Computed values

According to r²SCAN+SOC, an arsenic substitutional on silicon in V3C2Si (P6_3/mmc, hexagonal) (1 in 8) has a substitutional energy of 0.37 eV.
According to HSE03, FePtNi (C2, monoclinic) has a net magnetic moment μ of 1.50 Bohr magnetons per atom.
At the r2SCAN meta-GGA level, an indium substitutional on tin (site 1 of 2) in PbSn3Te4 (Cmmm, orthorhombic) (1 in 12) shows a substitutional energy of -0.06 eV.
At the HSE06 hybrid DFT level, an indium substitutional on gold (site 1 of 2) in La2Au3Ag (Fmmm, orthorhombic) (1 in 18) shows a D(E) averaged from about 0.4 eV below to about 0.4 eV above E_F of 0.605 states/eV per atom.
According to r2SCAN meta-GGA, a bismuth substitutional on silver in SrAg3Se3 (R-3, rhombohedral) (1 in 12) has a unit-cell parameter a of 7.606 Å, a lattice constant c of 22.42 Å, an average distance from the dopant site to its 7 nearest neighbors of 3.081 Å and a change in cell volume per atom of 3.945 %.
According to r2SCAN meta-GGA, S substituting for O in TlSbO3 (R-3) (1 in 18) has a calculated widest band gap in the vicinity of the Fermi level of 2.977 eV and a calculated electronic gap between occupied and empty levels of 2.977 eV.
At the r2SCAN meta-GGA level, the LaScNi2Ga2(10-10) surface (P-3m1, trigonal) (11.0 Å film) shows a surface energy σ of 1.70 J m-2.
At the r2SCAN meta-GGA level, the ordered In0.6Ga0.4As0.6Sb0.4(100) surface (Imm2, orthorhombic) (6.5 Å film) shows an average nearest-neighbour interatomic distance of 2.596 Å, a film thickness t from the outermost nuclear positions of 5.196 Å and a shortest interatomic distance d_min of 2.447 Å.